crystal; symmetry; case; theory; remark; substitutional energy [eV]
A15 Mo3Os; Pm-3n; Au dopant on an Os site (Au_Os), sublattice concentration 1/8; SevenNet-l3i5 (machine-learned potential); -; 0.9
rhombohedral MgSiTe3; R3m; Al dopant on a Si site (Al_Si), sublattice concentration 1/7; rVV10; -; -1.1
tetragonal W2B (ditungsten boride); I4/mcm; vanadium dopant on a W site, sublattice concentration 1/16; LDA; doubtful: it includes the strain energy of another functional's geometry; -0.7
theta-CuGa2; P4/mmm; Ni substituting for Cu, 1 in 8; r²SCAN; doubtful: it includes the strain energy of another functional's geometry; -0.8
orthorhombic CoNi2S4; Fddd; Fe dopant on a Co site (Fe_Co), sublattice concentration 1/4; PBEsol; doubtful; 0.0
zinc-blende BP; F-43m; Se substituting for P, 1 in 27; PBEsol; doubtful; 2.2
Sc3In2N5; C2/m; O substituting for N (site 1 of 3), 1 in 15; r²SCAN; -; -2.1
t-selenium; -; Br at a substitutional site (Br_Se), sublattice concentration 1/27; PBEsol+D3; doubtful: it includes the strain energy of another functional's geometry; 0.3